Calculated properties

Crystal	Space group	System	Method	Remark	Result
clean (110) surface of GaAs	-	F atom (bonded to C; 3.6 Å above the adsorbate-free surface's top heavy atom; one of 3 alike) of intact adsorbed hexafluoroacetylacetone (enol), 0.74 nm⁻² coverage	r2SCAN on r2SCAN+rVV10 geometries	-	ground-state QTAIM charge of F -0.66 e; q_Bader(F) with the core hole (hole charge included) 0.07 e; number of electrons gained by the adsorbate on core-hole formation from Bader analysis, which overestimates the charge transfer 0.17; initial-state F 1s CLS range over like atoms (max − min) 0.15 eV
amorphous In-Ga-O with In:Ga = 1:2	-	In atom (bonded to 5 O at 2.03 to 2.23 Å), quenched sample no. 7, free of defects	LAK on r2SCAN geometries	such values missed their lab check, which had only other elements; a learned potential made the glass	¹¹⁵In NQCC (C_Q) -287 MHz
zinc-blende gallium monophosphide	-	Zn_Ga-Mg_Ga pair, charge -1, spin 1/2, about Cs symmetry, nucleus: Ga with 4 P at 2.32 to 2.37 Å, 2.32 Å from the atom with the most spin, mean of 2 alike	PBEsol on HSE06 geometries	probably depends on the cell's size	spin density integrated over the atom's Voronoi cell 0.003 electrons
pre-reactive complex of the abstraction GaF3 + SiCl3 → GaF2 + SiCl3F in the gas phase	-	doublet spin state	ωB97X-D3(BJ)	-	Ga–F distance (bond broken in the reaction) 1.78 Å; Mayer bond order for the gallium–fluorine bond that undergoes cleavage in the reaction 0.83; Si–F separation for the bond created by the reaction 2.53 Å; Mayer bond index of the Si-F bond that the reaction creates 0.14
aqueous conversion of [Ag(C3H2O4)2]³⁻ (linear, singlet, ligand bound by 2 carboxyl O) to [Ag(C3H2O4)2]³⁻ (seesaw, singlet, ligand bound by 4 carboxyl O)	-	ligand, in any protonation state: malonate	LC-ωPBE-D3(BJ)/SMD//B3LYP-D4 with no outer waters	not checked against measurements	change in standard Gibbs free energy at 25 °C 2.9 kJ mol⁻¹
Si4O5N2/Si(001)	-	added F atom (bonded to 1 Si at 1.70 Å; 0.9 Å into the Si from the interface) at a regular Si-Si bond with added F (charge -1; 1.0 Å into the Si from the interface) in a stack	PBEsol ΔSCF on HSE06 geometries	atoms' shifts narrowly missed their lab check; one small model of the interface; atoms move off their sites; a bond of the stack has broken	Si-VBM-referenced F 1s binding energy E_b with single-line calibration to experiment 683.49 eV
a-InGaZnO (In:Ga:Zn = 1:3:6)	-	Ga atom (bonded to 4 O; 3.94 Å from the defect) at an O vacancy (charge +2; the missing O was bonded to 2 Ga and 1 Zn; nearest metals Ga at 1.6 Å, Ga at 2.0 Å, Zn at 2.4 Å, Ga at 3.3 Å and Zn at 3.3 Å)	DFT-r2SCAN	such values missed their lab check; a learned potential made the glass; includes a lasting rearrangement of the glass; the sign means little, as η is near 1	⁷¹Ga quadrupolar coupling constant C_Q 14.2 MHz; η_Q 0.96
the second transition state in the aqueous cleavage of the Ge-N bond of GeF3-NH2 (a cluster model of the oxidised surface of a nitride of Ge) by water	-	3 further explicit waters, in pure water, associative path; at this point: H transfer	ωB97M-V/SMD//B3LYP-D4	-	Wiberg index of the scissile Ge–N bond to the leaving group 0.82; IAO charge on the central Ge atom 1.82 e; IAO charge on the leaving N -0.95 e
gas-phase ligand exchange Rh(acac)(cod) + SiH(CH3)3 → RhH(cod) + Si(CH3)3(OC(CH3)(CHC(CH3)(O)))	-	acac: acetylacetonate, cod: 1,5-cyclooctadiene	transition-state theory with Eckart tunneling on ωB97M-V//ωB97X-D3(BJ)	not checked against measurements	base-10 logarithm of the limiting high-pressure rate constant k_∞ in cm³ molecule⁻¹ s⁻¹ at 100 °C -28.5; base-10 logarithm of the limiting high-pressure rate constant k_∞ in cm³ molecule⁻¹ s⁻¹ at 200 °C -25.8; base-10 logarithm of the limiting high-pressure rate constant k_∞ in cm³ molecule⁻¹ s⁻¹ at 300 °C -24.0; base-10 logarithm of the limiting high-pressure rate constant k_∞ in cm³ molecule⁻¹ s⁻¹ at 400 °C -22.8
zirconium(IV) carbide (ZrC)	Fm-3m, #225	Si_C	DFT-r2SCAN	not checked against measurements	dissolution energy of Si with bulk Si and diamond as reference states 2.77 eV
ruthenium(0001) carrying a quarter monolayer of oxygen in hcp hollows, (2×2)	-	band of the Pt-C stretch of CH bonded to two C and Pt (mixed with the skeletal bend at CH bonded to two C and Pt; one mode per cell) at the reacting site after the step Pt(MeCp)Me3 → C9H15Pt* + H* (Pt(MeCp)Me3 dissociates at a C-H bond of the ring's methyl), computational cell 1.0 nm² in area	rev-vdW-DF2	not checked against measurements; the product may have lower forms	absolute IR intensity A per cell (E-field perpendicular to the surface) 0.0 km/mol
Pca2_1 Hf0.5Zr0.5O2 (101) slab in vacuum (4 cation layers)	-	polarization along the c axis, alternating Hf/Zr layers, OH⁻ added to the positive side and H⁺ to the negative side, 1 of each per 37 Å² surface cell	one-shot HSE06 on r2SCAN+rVV10 orbitals and geometries	not checked against measurements; the bare film is only metastable; sensitive to the arrangement of H	ionization energy shift with respect to the bare film (referenced to the bulk band edge, average of both faces) 0.08 eV
amorphous Al2O3 with a surface OH density of 7.2 nm⁻²	-	band of the O-H stretch of hydrogen-bonded OH bonded to two Al (the higher in wavenumber of 2 such; one mode per cell), computational cell 1.1 nm² in area	rev-vdW-DF2	such values missed their lab check in r2SCAN+rVV10; one small patch, and a learned potential made the glass	harmonic vibrational wavenumber ν̃ 3396 1/cm
Al substituting for In near the a-Al2O3/a-In3GaZn2O8 interface	-	a-Al2O3 side, 0.1 Å from interface 1, site with 5 O nearest neighbors	HISS	one site in one model; involves a charge at which the stack's own anions bond to each other; the same calculation in HSE06 missed its lab check	effective electron correlation energy, U_eff, of the defect in charge state +1 -0.61 eV
Cu	Fm-3m	kink in the A step (close-packed, with a square microfacet) on the (111) surface, unreconstructed, from the vicinal (9 7 13) surface with kinks 6.3 Å apart and terraces 8.5 Å wide	RPBE on rescaled PBEsol geometries	the same calculation in r2SCAN+rVV10 missed its lab check	estimated mean separation of thermally excited kinks (25 °C, independent-kink approximation) 11 nm
beta-Ga2O3	C2/m	Hf on Ga's site next to a vacancy of Ga, on the Ga site with 4 O neighbours at a mean 1.84 Å and the Ga site with 4 O neighbours at a mean 1.84 Å, net spin 1 μB at charge -1 and 0 μB at charge -2, in a metastable form at charge -1	DD-r2SCAN	it has rearranged away from the named sites; one charge is never the lowest (negative U); such values missed their lab check	reorganisation energy λ for q = -1, starting at the q = -2 equilibrium geometry 1.35 eV; Huang–Rhys S of the final charge state -1 after a vertical transition at the geometry of charge state -2 34; effective phonon frequency ħΩ for charge state -1 in the -1/-2 configuration coordinate diagram 34 meV; reorganisation energy λ for q = -2, starting at the q = -1 equilibrium geometry 1.46 eV; Huang–Rhys S of the final charge state -2 after a vertical transition at the geometry of charge state -1 34; effective phonon frequency ħΩ for charge state -2 in the -1/-2 configuration coordinate diagram 38 meV
ferroelectric orthorhombic hafnium(IV) oxide	-	Ti_Hf-C_O pair, charge +1, spin 1/2, on the O site with 3 Hf at a mean 2.10 Å, about C1 symmetry, nucleus: O with 3 Hf at 2.12 to 2.22 Å and 1 Ti at 2.19 Å, 2.91 Å from the atom with the most spin	r2SCAN on HSE06 geometries	this charge is never the stable one; the electron may be partly the host's own	¹⁷O quadrupolar coupling constant C_Q -1.60 MHz; spin density integrated over the atom's Voronoi cell 0.017 electrons
amorphous In-Zn-O with In:Zn = 5:1	-	O atom (bonded to 4 In; 3.21 Å from the defect) at an O vacancy holding two H (charge +2; as one H on metal and a hydroxyl; the missing O was bonded to 3 In; nearest metals In at 1.9 Å, In at 2.2 Å, In at 2.7 Å, In at 3.1 Å and In at 3.3 Å)	HSE06 on r2SCAN geometries	such values missed their lab check; a learned potential made the glass; the sign means little, as η is near 1	¹⁷O quadrupole coupling C_Q (eQV_zz/h) -2.72 MHz
a-SiO2 with 2.1 OSiMe3/nm² and 2.1 OH/nm²	-	surface Si atom (bonded to O and 2 C, and to Cl of the adsorbate; 1.1 Å below the adsorbate-free surface's top heavy atom) beside reacted BCl3 (split into CH3BCl2 (with CH3 from the slab, with no bond to the surface) and Cl (on Si)), 0.69 nm⁻² coverage	HSE06 ΔSCF on r2SCAN+rVV10 geometries	its lab check passed, but had no case like this; one small patch, and a learned potential made the glass; the surface is metastable, as it has a lower form; other products may be lower	Si 2p3/2 core-level binding energy (CLBE, from the surface's pre-adsorption vacuum level, aligned to one measured peak) 106.84 eV; Si 2p3/2 chemical shift referenced to the substrate's own Si 2p3/2 line -1.58 eV
a-InGaZnO (In:Ga:Zn = 5:1:3)	-	O atom (bonded to 2 In and 2 Zn; 3.04 Å from the defect) at interstitial H (charge +1; as a hydroxyl; nearest metals In at 2.6 Å, In at 2.6 Å, In at 2.7 Å, In at 2.7 Å and In at 2.8 Å)	HSE06 on r2SCAN geometries	such values missed their lab check; a learned potential made the glass	¹⁷O quadrupole coupling C_Q (eQV_zz/h) 3.38 MHz
amorphous InGaZnO4 with 6.9 OH per nm²	-	Mo atom (in F4HMoO; bonded to 4 F and O, and to 2 O of the surface) of the adsorbed product of the step O-MoF5* + H2O → O-MoF4(OH)* + HF (earlier: MoF6 binds at O-H and loses F as HF), coverage 0.86 per nm²	PBEsol ΔSCF on r2SCAN+rVV10 geometries	its lab check passed, but had no case like this; one small patch, and a learned potential made the glass; the surface is metastable, as it has a lower form; its calibration, in a metal, may not carry over; the product may have lower forms; less sure, as electrons probably drifted into a level that the hole pulls down; functionals disagree widely; less sure for a transition metal in a compound	Mo 3d5/2 core-level binding energy (CLBE, from the surface's pre-adsorption vacuum level, aligned to one measured peak) 238.20 eV
model 4 of SiO2 on polar 4H-SiC surfaces	-	C atom (bonded to 1 C at 1.45 Å and 2 Si at 1.89 to 1.93 Å; 1.7 Å from the defect's centre; 1.5 Å into the 4H-SiC from the interface at the Si face (0001) of 4H-SiC) at a regular C-C bond with added 2 F (charge +1; spin moment 1 μB; 0.1 Å into the 4H-SiC from the interface at the Si face (0001) of 4H-SiC) in a stack	DFT-HSE06	one small model of the interface; the passivant doesn't stay bonded at the defect; a bond of the stack has broken; the named bond stays whole, and another breaks	ground-state IAO charge of C -0.50 e
e + Cr(CO)4(N2) → CO + Cr(CO)3(N2)+ + 2e (dissociative ionization, gas phase)	-	-	ωB97M-V//ωB97X-D3(BJ)	far from the other functionals	reaction threshold energy from thermochemistry at 0 K 7.39 eV
bixbyite In2O3	Ia-3	Rh on In's site, on the In site with 6 O neighbours at a mean 2.18 Å, net spin 2 μB at charge +2 and 1 μB at charge +1	HISS	such values missed their lab check	emission FWHM at 0 K for electron capture in charge state +2 0.51 eV